First-principles data

When RuO4 adsorbed on a full inhibitor layer of N,N-dimethylaniline (bound by PhNMe2 → C8H10N* + ½ H2; 1.9 per nm²), less one molecule per cell, on bare Ru(0001) (1.57 nm² cell, gas at 10 Pa) is calculated with transition-state theory on rev-vdW-DF2//r2SCAN+rVV10 (remark: not checked against measurements; with estimated vibrations), the log10 of the equilibrium fractional coverage by the intact molecule, ignoring reactions (250 °C) is 0.0.
We ran transition-state theory on HSE06-D3(BJ)//r2SCAN+rVV10 on acetic acid adsorbed on β-Si3N4(0001) slab carrying 6.0 OH and 6.0 NH surface groups per nm² (1.50 nm² slab cell, gas phase at 10 Pa) (remark: not checked against measurements; the slab has a lower form) and found that its log10 of the equilibrium fractional coverage by the intact molecule, ignoring reactions (250 °C) is -5.6.
We ran transition-state theory on r2SCAN+rVV10 on (diethylamino)trimethylsilane adsorbed on a-Al2O3 with an OH site density of 7.2 sites/nm² (1.11 nm² slab cell, gas phase at 10 Pa) (remark: not checked against measurements; one patch of a glass that a learned potential made; the slab has a lower form) and found that its log10 of the equilibrium fractional coverage by the intact molecule, ignoring reactions (250 °C) is -5.0.
We ran transition-state theory on rev-vdW-DF2//r2SCAN+rVV10 on methoxo(methyl)bis(methylcyclopentadienyl)hafnium adsorbed on a full inhibitor layer of acetic acid (bound by AcOH → C2H3O2* + ½ H2; 6.7 per nm²) on clean Cu(111) (1.48 nm² slab cell, gas phase at 10 Pa) (remark: not checked against measurements; with estimated vibrations) and found that its log10 of the equilibrium fractional coverage by the intact molecule, ignoring reactions (250 °C) is -10.8.
We ran transition-state theory on optB88-vdW//r2SCAN+rVV10 on WCl5 adsorbed on a full inhibitor layer of bis(dimethylamino)dimethylsilane (bound by SiMe2(NMe2)2 → SiC4H12N* + C2H6N*; 1.1 per nm²), less one molecule per cell, on pristine (100) surface of TiN (1.78 nm² slab cell, gas phase at 10 Pa) (remark: not checked against measurements; its electronic state is in doubt; with estimated vibrations) and found that its log10 of the equilibrium fractional coverage by the intact molecule, ignoring reactions (400 °C) is 0.0.
When MoO2Cl2 adsorbed on a full inhibitor layer of butylphosphonic acid (bound by BuPO3H2 + OH* → PC4H10O3* + H2O; 3.4 per nm²) on a-TiO2 with an OH site density of 4.1 sites/nm² (1.46 nm² slab cell, gas phase at 10 Pa) is calculated with transition-state theory on rev-vdW-DF2//r2SCAN+rVV10 (remark: not checked against measurements; one patch of a glass that a learned potential made; with estimated vibrations), the log10 of the equilibrium fractional coverage by the intact molecule, ignoring reactions (400 °C) is -10.3.
When bis(ethylbenzene)molybdenum adsorbed on a full inhibitor layer of bis(dimethylamino)dimethylsilane (bound by SiMe2(NMe2)2 + H* → SiC4H12N* + C2H7N; 2.1 per nm²) on a-SiO2 with an OH site density of 4.1 sites/nm² (1.45 nm² slab cell, gas phase at 10 Pa) is calculated with transition-state theory on optB88-vdW//r2SCAN+rVV10 (remark: not checked against measurements; one patch of a glass that a learned potential made; the slab has a lower form; with estimated vibrations), the log10 of the equilibrium fractional coverage by the intact molecule, ignoring reactions (250 °C) is -5.2.
We ran transition-state theory on ωB97M-V//r2SCAN+rVV10 on butanal adsorbed on hydroxylated monoclinic ZrO2(-111), with 4.5 bridging OH per nm² (1.33 nm² cell, gas at 10 Pa) (remark: not checked against measurements; includes a rearrangement of the surface) and found that its log10 of the equilibrium fractional coverage by the intact molecule, ignoring reactions (250 °C) is -2.9.
When MoO2Cl2 adsorbed on a full inhibitor layer of N,N-dimethylaniline (bound by PhNMe2 → C8H10N* + ½ H2; 2.0 per nm²), less one molecule per cell, on clean Mo(110) (1.54 nm² slab cell, gas phase at 10 Pa) is calculated with transition-state theory on r2SCAN+rVV10 (remark: not checked against measurements; with estimated vibrations), the log10 of the equilibrium fractional coverage by the intact molecule, ignoring reactions (400 °C) is 0.0.
When MoCl5 adsorbed on a full inhibitor layer of butanethiol (bound by BuSH + OH* → C4H9S* + H2O; 3.1 per nm²) on a-Ta2O5 with an OH site density of 4.7 sites/nm² (1.27 nm² slab cell, gas phase at 10 Pa) is calculated with transition-state theory on r2SCAN+rVV10 (remark: not checked against measurements; one patch of a glass that a learned potential made; other bonds change too; the slab has a lower form; with estimated vibrations), the log10 of the equilibrium fractional coverage by the intact molecule, ignoring reactions (400 °C) is -3.5.
When (cyclopentadienyl)tris(dimethylamido)hafnium adsorbed on a full inhibitor layer of benzenethiol (bound by PhSH + OH* → C6H5S* + H2O; 4.2 per nm²), less one molecule per cell, on a-HfO2 with an OH site density of 6.7 sites/nm² (1.19 nm² slab cell, gas phase at 10 Pa) is calculated with transition-state theory on ωB97M-V//r2SCAN+rVV10 (remark: not checked against measurements; one patch of a glass that a learned potential made; with estimated vibrations), the log10 of the equilibrium fractional coverage by the intact molecule, ignoring reactions (250 °C) is -5.6.
When tetrakis(dimethylamido)hafnium adsorbed on a full inhibitor layer of isopropanol (bound by iPrOH → C3H7O* + ½ H2; 4.0 per nm²), less one molecule per cell, on clean W(110) (1.48 nm² slab cell, gas phase at 10 Pa) is calculated with transition-state theory on optB88-vdW//r2SCAN+rVV10 (remark: not checked against measurements; with estimated vibrations), the log10 of the equilibrium fractional coverage by the intact molecule, ignoring reactions (250 °C) is -7.7.
When tetrakis(dimethylamido)hafnium adsorbed on clean CoSi2(111) whose top three atomic planes are Si, Co and Si, in that order (1.10 nm² slab cell, gas phase at 10 Pa) is calculated with transition-state theory on r2SCAN+rVV10 (remark: not checked against measurements), the log10 of the equilibrium fractional coverage by the intact molecule, ignoring reactions (250 °C) is 0.0.